DFT results

DD-PBE0 on HSE06 geometries predicts that substitutional La on the Hf site paired with substitutional Ta on the Hf site in polar orthorhombic HfO$_2$ in No. 29 (charge +1, spin 1/2, about C1 symmetry, nucleus: O with 1 O at 2.07 Å and 4 Hf at 2.19 to 2.32 Å, 2.07 Å from the atom with the most spin) (remark: a lower, rearranged state exists; the electron may be partly the host's own) has an isotropic ¹⁷O hyperfine coupling a of -67.4 MHz, an axial ¹⁷O hyperfine coupling b (A∥ = a + 2b) of -66.0 MHz, a quadrupole coupling eQVzz/h of ¹⁷O of -6.39 MHz and a net spin on the atom (in its Voronoi cell) of 0.402 electrons.

PBEsol on HSE06 geometries gives Y on Al's site next to interstitial O in alpha-Al2O3 in R-3c (charge -1, spin 1/2, about C1 symmetry, nucleus: O with 2 Al at 1.85 Å, 1 O at 1.86 Å and 1 Y at 2.18 Å, part of the defect, 1.86 Å from the atom with the most spin) (remark: this charge is never the stable one) an isotropic ¹⁷O hyperfine coupling a of -83.6 MHz, an axial ¹⁷O hyperfine coupling b (A∥ = a + 2b) of -71.0 MHz, a quadrupole coupling eQVzz/h of ¹⁷O of -5.18 MHz and a net spin on the atom (in its Voronoi cell) of 0.414 electrons.

DD-PBE0 on HSE06 geometries predicts that substitutional Al on the Zr site paired with a H interstitial in monoclinic ZrO$_2$ (charge +1, spin 1/2, about C1 symmetry, nucleus: O with 1 Al at 1.96 Å and 3 Zr at 2.14 to 2.34 Å, 2.7 Å from the atom with the most spin) (remark: a lower, rearranged state exists) has an isotropic ¹⁷O hyperfine coupling a of -3.49 MHz, an axial ¹⁷O hyperfine coupling b (A∥ = a + 2b) of -4.89 MHz, a quadrupole coupling eQVzz/h of ¹⁷O of 1.08 MHz and a net spin on the atom (in its Voronoi cell) of 0.026 electrons.